{"formula": "amorphous In-Ga-Zn oxide (In:Ga:Zn = 10:1:1)", "case": "In atom (bonded to 4 O; to 5 O without the defect; 2.24 Å from the defect) at an O vacancy (charge 0; the missing O was bonded to 4 In; nearest metals In at 1.4 Å, In at 2.1 Å, In at 2.2 Å, In at 2.5 Å and In at 3.8 Å)", "xc": "DFT-r2SCAN", "remark": "not checked against measurements; a learned potential made the glass; it may ionize in a larger cell; with the core hole its sign may differ", "initial-state In 1s core-level shift (CLS) from the mean In binding energy in the defect-free film [eV]": 0.18, "initial-state indium 1s core-electron binding energy minus that of the same atom without the defect [eV]": 0.20}
{"formula": "hydroxylated anatase TiO2(001), with 4.7 terminal OH per nm²", "case": "C atom (bonded to 2 H, N and C; one of 3 alike) of intact adsorbed NEt3, coverage 0.78 per nm²", "xc": "PBEsol ΔSCF on r2SCAN+rVV10 geometries", "remark": "the real surface's full reconstruction is left out; at best metastable, as a reacted form is lower", "C 1s binding energy (referenced to the vacuum level of the adsorbate-free surface, calibrated to one measured line) [eV]": 290.77}
{"formula": "the gas-phase abstraction Si(CH3)4 + CH3 → Si(CH2)(CH3)3 + CH4", "xc": "ωB97X-D3(BJ)", "newly formed C–H bond distance in product 2 [angstrom]": 1.10, "C-H Mayer BO (bond formed, product 2)": 1.00, "Hirshfeld charge on C in the second product [e]": -0.17}
{"formula": "a-InGaZnO (In:Ga:Zn = 2:1:3)", "case": "O atom (neighbours Zn at 1.92 Å (which has 4 O), Zn at 1.95 Å (4 O), In at 2.23 Å (6 O), Zn at 2.37 Å (5 O)), pristine, quenched model 7, 1 eV broadening, energies calibrated against the measured ZnO peak", "xc": "r2SCAN with half a core hole", "remark": "such values missed their lab check; a learned potential made the glass", "O K-edge absorption onset at a cross section of 0.25 Mb [eV]": 531.49, "center of mass of the O K-edge XAS spectrum between 528 and 548 eV [eV]": 538.22, "O K-edge XAS peak position (1st of 2 peaks) [eV]": 533.9, "energy of the 2nd of 2 maxima in the oxygen K-edge X-ray absorption spectrum [eV]": 537.2}
{"formula": "zinc-blende BP", "sg": "F-43m", "case": "F on P's site, charge -1, 1 unpaired electron, F relaxed off the site, no free-carrier scattering, 1e20 defects/cm³, 300 K, relaxation-time approximation", "xc": "r2SCAN + T-matrix and Boltzmann transport", "remark": "this method missed its lab check on dopants that give free carriers; leaves out scattering by the defect's spin or reorientation", "phonon frequency at 50% cumulative lattice thermal conductivity [THz]": 3.1, "phonon mean free path at 50% cumulative thermal conductivity [nm]": 730}
{"formula": "monoclinic ZrO2", "case": "substitutional Y impurity at the Zr site, charge +1, spin 1, about C1 symmetry, nucleus: O with 3 Zr at 2.07 to 2.14 Å, 5.01 Å from the atom with the most spin", "xc": "PBEsol on HSE06 geometries", "remark": "a lower, rearranged state exists", "isotropic ¹⁷O HFCC [MHz]": -2.12, "anisotropic part b of the ¹⁷O hyperfine interaction (A∥ = a_iso + 2b) [MHz]": -4.00, "¹⁷O quadrupole coupling constant [MHz]": 1.11, "Voronoi spin population of the atom [electrons]": 0.052}
{"formula": "SiH3Cl(a) → SiH2Cl(a) + H(a) on Si-terminated NiSi2(111) predosed to a coverage of 9.5 Cl atoms/nm²", "case": "A = 1.15 nm²", "xc": "harmonic transition-state theory on optB88-vdW//rev-vdW-DF2", "remark": "the same calculation in rev-vdW-DF2 missed its lab check on clean surfaces' barriers; the surface itself rearranges; the layer rearranges into a higher form than its reference, and a lower one may exist", "log10 of the forward rate constant in s⁻¹ at 200 °C": -8.4, "log10 of the forward rate constant in s⁻¹ at 300 °C": -5.0, "log10 of the forward rate constant in s⁻¹ at 400 °C": -2.6, "log₁₀(k_−1/s⁻¹), reverse step, per site with θ = 1 for each reacting adsorbate, T = 300 °C": 3.6, "log10 of the reactive uptake coefficient at 300 °C, excluding site blocking by the layer": -16.9}
{"formula": "a-HfO2 on a-SiO2", "case": "Hf atom (bonded to 7 O at 2.01 to 2.37 Å; 4.6 Å from the defect's centre; 0.3 Å into the amorphous HfO2 from the interface) at interstitial H (charge +1; 1.3 Å into the amorphous HfO2 from the interface) in a stack", "xc": "HSE06 ΔSCF", "remark": "atoms' shifts narrowly missed their lab check; one small model of the interface; includes a wider rearrangement of the stack; the frozen core made Hf's shifts 21% too large in test molecules", "Hf 4f chemical shift from the average binding energy in the bulk-like region of the amorphous HfO2 in the absence of the defect [eV]": 1.03}
{"formula": "TaN", "sg": "P-6m2", "case": "free-standing 1.3 nm thick (0001) film, 9 atomic layers, both faces Ta-terminated, with 6.7 H atoms/nm² adsorbed in an ordered layer on the top face", "xc": "RPBE on rescaled r2SCAN geometries", "remark": "a slightly lower magnetic state may exist", "density of states at the Fermi energy per conductor atom [states/(eV atom)]": 0.235}
{"formula": "α-Al2O3", "sg": "R-3c", "case": "substitutional Ni impurity at the Al site, total magnetic moment 1 μB for q = 0 and 2 μB for q = -1", "xc": "HISS", "remark": "this method missed its lab check", "(0/1-) thermodynamic transition level above the valence band edge [eV]": 2.44, "(0/1-) thermodynamic transition level below the conduction band edge [eV]": 7.01}
{"formula": "Ni3Sn4", "sg": "C2/m", "xc": "r2SCAN + SOC", "remark": "not checked against measurements", "ballistic conductance per unit area across the (001) plane [×10¹⁵ S/m²]": 0.484, "ballistic conductance per unit area across the (100) plane [×10¹⁵ S/m²]": 0.410, "ballistic conductance per unit area across the (010) plane [×10¹⁵ S/m²]": 0.625, "ballistic conductance per unit area across the (110) plane [×10¹⁵ S/m²]": 0.606, "ballistic conductance per unit area across the (101) plane [×10¹⁵ S/m²]": 0.427, "ballistic conductance per unit area across the (011) plane [×10¹⁵ S/m²]": 0.604}
{"formula": "Hf0.5Zr0.5O2 (polar orthorhombic, No. 29) doped with La and Ta on 6.25% and 6.25% of the cation sites respectively", "case": "+2% biaxial strain relative to the polar phase's (001) plane, lowest-energy orientation for this phase, one Hf14Zr14La2Ta2O64 SQS cell", "xc": "DFT-PBEsol", "remark": "not checked against measurements", "energy relative to the polar orthorhombic Pca2_1 film [meV per formula unit]": -9.8}